Calculated properties

BaIrGa2 [R-3m], (11-20) surface, t_film = 4.3 Å / r2SCAN meta-GGA / electronic density of states near the Fermi level (within about 0.2 eV): 0.639 states/eV per atom
SrSnS2 [Pmn21], (100) surface, t_film = 10.4 Å / HSE12 / computed minimum direct band gap: 1.369 eV
PdCuP2O7 [C2], F substitutional on O (FO) (site 3 of 4), 1/21 substitution / GGA-PBEsol (remark: not the ground state; doubtful) / energy of substitution: -0.89 eV
RbAg2Cl3 [Immm] / HSE06 hybrid DFT / mean atomic volume: 27.8 Å^3/atom